Simulation summary

Task: estimate the HISS result for Zn replacing Si near the interface of an amorphous SiO2 layer on amorphous InGaZnO4 (2.1 Å deep in the a-SiO2 layer measured from interface 2, bonded to 4 O) (remark: one site in one model; a metastable level in HSE06; includes a wider rearrangement of the stack; involves a charge at which the stack's own anions bond to each other; not converged with the cell's size; the same calculation in HSE06 missed its lab check).
Answer: trap energy ET − EV for the 0/-1 transition, with respect to the a-InGaZnO4 valence band 2.46 eV

Q: What does HISS give for an O vacancy with added Se near the interface of amorphous Al2O3 on amorphous InGaZnO4 (0.2 Å into the amorphous InGaZnO4 from interface 1) (remark: one site in one model; the glass itself may hold the carrier; the passivant doesn't stay bonded at the defect; includes a wider rearrangement of the stack; its depth differs with its charge; the same calculation in HSE06 missed its lab check)?
A: The trap energy ET − EV for the +4/+2 transition, with respect to the a-InGaZnO4 valence band is 2.79 eV.